First-principles data

compound & space group & system & method & remark & result \\
\hline
a-InGaZnO4 (cooling rate 270 K/ps) & - & O atom (bonded to 3 In and 1 Ga; 2.55 Å from the defect) at interstitial H (charge -1; as a hydroxyl; nearest metals Zn at 2.3 Å, In at 2.5 Å, In at 2.6 Å, In at 2.7 Å and In at 2.9 Å) & LAK on r2SCAN geometries & such values missed their lab check; a learned potential made the glass; metals trap two of the electrons, and in HSE06 such forms are almost never as stable as charge +1 & NQCC C_Q for ¹⁷O 3.43 MHz \\
bare W(110) & - & reaction Ta(NtBu)(NMe2)3 → C10H26N4Ta* + H* (by C-H scission; Ta(NtBu)(NMe2)3 = (tert-butylimido)tris(dimethylamido)tantalum) at a full inhibitor layer of (dimethylamino)trimethylsilane (bound by SiMe3(NMe2) → SiC5H14N* + ½ H2; 2.0 per nm²), 1.48 nm² cell, gas at 10 Pa & transition-state theory on rev-vdW-DF2//r2SCAN+rVV10 & not checked against measurements; assumes that the H is carried off; the inhibitors move aside, over an unknown barrier; with estimated vibrations & log10 of the net rate per site in s⁻¹ at 150 °C, for this reaction in the absence of competing ones -15.8; log10 of the net rate per site in s⁻¹ at 250 °C, for this reaction in the absence of competing ones -14.1; log10 of the net rate per site in s⁻¹ at 350 °C, for this reaction in the absence of competing ones -12.9 \\
Ti(OH)4(H2O)2 + C3H7NO2 = Ti(C3H6NO2)(OH)3(H2O) + 2 H2O (aqueous) & - & ligand, in any protonation state: L-alaninate & LC-ωPBE-D3(BJ)/SMD//B3LYP-D4 with no outer waters & not checked against measurements, and ωB97M-V/SMD's mean absolute error on binding constants is 8.1 log units & logarithm of the equilibrium constant (log_10 K) at 25 °C 9.7 \\
gas-phase reaction [ZnCl(NEtMe)]2 → 2 ZnCl(NEtMe) & - & - & a collision-limit estimate on ωB97M-V//PBE0-D3(BJ) & not checked against measurements; unsure, as CCSD(T) disagrees & log10(k∞,max/s⁻¹) at 200 °C 1.1; log10(k∞,max/s⁻¹) at 300 °C 4.5; log10(k∞,max/s⁻¹) at 400 °C 6.9 \\
isolated neutral S–Mo atom pair & - & lowest state found, referenced to the free atoms & scalar-relativistic CCSD(T) & not checked against measurements; less sure, as one determinant describes the pair poorly & energy relative to the separated atoms at R = 1.8 Å -1.729 eV \\
one zinc atom replacing a host atom in the outermost atomic plane of the stepped (211) face of rhodium & - & - & rev-vdW-DF2 & - & signed vertical distance of Zn above the clean slab's top atoms 0.07 Å; displacement Δr of Zn from its nominal lattice site 0.07 Å; Zn–Rh nearest-neighbour distance 2.66 Å; net charge on zinc (Bader partitioning) 0.32 e; max. host atom displacement 0.04 Å \\
GaP & F-43m, No. 216 & yttrium on a gallium site at a coherent twin boundary (CTB) on (111), ortho-twin, in the 0 charge state & r2SCAN (VASP) & - & Bader charge of Y at the site nearest the fault plane 1.8 e; minimum Y–P separation for the site nearest the fault plane 2.636 Å; distance of the Y atom from its nominal position when occupying the site nearest the fault plane 0.03 Å; QTAIM charge of Y at a site remote from the fault 1.8 e; distance from Y to its nearest P neighbor in the bulk-like region far from the fault 2.636 Å; distance of the Y atom from its ideal site in the bulk-like region far from the fault 0.02 Å \\
monoclinic HfO2 & P21/c & Al on Hf's site, charge +1, spin 1, about C1 symmetry, nucleus: Hf with 7 O at 2.01 to 2.29 Å, 4.08 Å from the atom with the most spin & PBEsol on HSE06 geometries & a lower, rearranged state exists & Voronoi spin population of the atom -0.009 electrons \\
amorphous Si3N4 with surface densities of 4.3 NH2 and 4.3 NH per nm² & - & full inhibitor layer of 1,2-ethanedithiol (bound by ethanedithiol + NH2* → C2H5S2* + NH3), supercell area 1.16 nm², surface density 3.4 molecules per nm² & rev-vdW-DF2//r2SCAN+rVV10 & r2SCAN+rVV10 missed its lab check on layers' densities and losses; one patch of a glass that a learned potential made; the slab has a lower form; this layer may not form & average reaction energy per molecule -0.32 eV; re-adsorption reaction energy of the least strongly bound molecule -0.32 eV \\
gaseous B(NMe2)2⁻ & - & singlet, anion of: bis(dimethylamido)boron & ωB97X-D3(BJ) & the ion is at best metastable & q_Hirshfeld(B) -0.34 e; Hirshfeld charge per dimethylamido ligand -0.33 e \\
amorphous Al2O3 with 7.2 OH/nm² & - & tricarbonyl(trimethylenemethane)ruthenium adsorbed on a full inhibitor layer of ethanol (bound by EtOH + OH* → C2H5O* + H2O; 5.4 per nm²), less one molecule per cell,, supercell area of 1.11 nm² & rev-vdW-DF2//r2SCAN+rVV10 & not checked against measurements; one patch of a glass that a learned potential made; the slab has a lower form & adsorption energy for molecular (undissociated) adsorption, negative if favourable -0.66 eV \\
elementary step MoOCl2* + * → MoCl2* + O* on tetragonal MoSi2(112) with Si termination & - & - & r2SCAN+rVV10//rev-vdW-DF2 & this method puts whole depositions too far uphill & reaction energy with each species adsorbed separately -0.61 eV \\
t-phase ZrO2 (space group P42/nmc) with 18.8 cation% Ce & - & relaxed lattice parameters and positions (zero stress), one Zr26Ce6O64 SQS, no configurational averaging & r2SCAN+rVV10 & - & shortest lattice parameter of the pseudocubic cell 5.149 Å; intermediate pseudo-cubic cell parameter 5.151 Å; longest edge of the pseudocubic cell 5.246 Å \\
interstitially incorporated Ru in amorphous Al3O3N & - & charge -1, Fermi level at the gap centre, ⟨lowest-energy site⟩ averaged over the simulation cells & DD-PBE0 on r2SCAN geometries & not checked against measurements; a learned potential made the glass & solution energy referenced to the isolated Ru atom 0.26 eV \\
bcc Mo(100) with one adsorbed Mo atom per cell & - & surface cell area 159 Å² & PBEsol + Boltzmann transport & the same calculation in r2SCAN missed its lab check; the bare face reconstructs in this cell & diffuse scattering fraction 1 - p (0 for specular scattering) 0.715; thickness-normalised excess resistivity Δρ·d for one surface of a thick film 8.76 μΩ cm nm; diffuse scattering cross-section per defect, σ_diff 14.6 Å²; rise in ρd above the clean-surface value, normalised to one defect per nm² 1.78 μΩ cm nm \\
otherwise H-covered Ge(110) & - & band of the symmetric P-H stretch of PH2 bonded to Ge (one mode per cell) at the reacting site after the step PH3(g) → PH2* + H* (at two bonded surface atoms (bare Ge and bare Ge)), 1.4 nm² cell & rev-vdW-DF2 & not checked against measurements; the product may have lower forms & IR intensity per cell with the field normal to the surface 0.0 km/mol \\